Simulation summary

Ba2Ca2Sn2As3P (Cm) by LDA (remark: doubtful: it includes the strain energy of another functional's geometry) → energy of mixing from BaCaSnAs2 and BaCaSnP2 in the Cmc21 structure 6.560 meV/atom